Computed values

compound, space group, system, method, remark, (+1/0) transition level above the bulk valence band maximum for the defect at the dislocation core [eV], "+1/0 charge-state transition energy in the bulk crystal, away from the dislocation, referenced to the bulk valence band edge [eV]", "0/-1 charge-state transition energy in the bulk crystal, away from the dislocation, referenced to the bulk valence band edge [eV]"
InP, F-43m, "In on P's site at the In core of the 90° Shockley partial, Burgers vector 1/6⟨112⟩, line along ⟨110⟩, glide plane (111), core structure: glide set, with the double-period reconstruction, one defect per 16.7 Å of line", r2SCAN, not checked against measurements, 0.59, 0.49, 0.75